First-principles data

Task: estimate the PBEsol result for intermetallic HfPd3Au2 (space group Cmmm, orthorhombic) (remark: without LO-TO splitting).
Answer: highest zone-center phonon frequency 179 cm⁻¹